Computed values

PdNiGa2 (space group #123)
functional: PBEsol
direction-averaged ρλ: 7.837 10⁻¹⁶ Ω m²
ab-plane ρ × λ: 7.653 10⁻¹⁶ Ω m²
ρ0λ along c: 8.232 10⁻¹⁶ Ω m²
Poisson's ratio from the Hill-averaged bulk and shear moduli: 0.389
isotropic aggregate VP: 4.752 km/s
polycrystalline transverse sound velocity: 2.026 km/s

InAl2Ga2PAs4 (space group #8)
functional: PET-OMAD-S (machine-learned potential)
polycrystalline shear modulus in the Voigt-Reuss-Hill approximation: 34.37 GPa
Hill Young's modulus EH: 87.74 GPa
maximum phonon frequency at Γ (simulation cell): 400.5 cm-1
enthalpy of mixing ΔH_mix from the Cm end members InAl4PAs4 and InGa4PAs4: 0.547 meV/atom
Poisson's ratio from the Hill-averaged bulk and shear moduli: 0.277
calculated Vickers hardness (empirical relation): 5.189 GPa